First-principles data

1. antifluorite Mg2Pb: PBE enthalpy of formation -0.06 eV/atom; vs expt.: formation enthalpy = -52.72 kJ/mol (antifluorite, 300 K)
2. rhombohedral BiRbS2 [R-3m, rhombohedral]: r2SCAN energy released on O2 uptake 4.56 eV per molecule, first-step O2 uptake by mass 8.9 %
3. S2OCl6 [P1]: r²SCAN+D4 atomic volume 28.8 Å3/atom
4. tetragonal Br4Li2Mn [I4_1/amd, tetragonal]: r²SCAN+U+rVV10 max. atomic moment 4.54 μB, magnetisation μ0M 0.00 T, FM stabilisation energy against the most favourable competing order -7 meV per magnetic atom
5. tetragonal CrMnMoO6 [P4_2nm, tetragonal]: r2SCAN max. atomic moment 2.70 μB, magnetisation μ0M 0.00 T, FM stabilisation energy against the most favourable competing order -18 meV per magnetic atom
6. orthorhombic AlTaZn [Imma, orthorhombic]: r2SCAN G 128 GPa, E-modulus 306 GPa
7. orthorhombic CoOsRe [Ama2, orthorhombic], no spin: r2SCAN enthalpy of formation 0.03 eV/atom
8. tetragonal Ba3CrO5 [I4/mcm, tetragonal]: r²SCAN+U ρ 5.81 g/cm³